* Ba3Ir2Zn7 (space group I4/mmm), 193Ir Mössbauer spectrum: r2SCAN ΔEQ(Ir) 2.25 mm/s, Ir-site Vzz 14.6 ×10²¹ V/m², (Vxx − Vyy)/Vzz at the Ir site 0.00